Calculated properties

crystal; space group; system; theory; result
Ti₃MoSi₂; No. 42; +2% axial strain in the [010] direction; PBEsol; volume 14.9 Å³ per atom
GaAl₂As₂Sb; No. 119; -; LDA; bulk modulus 68 GPa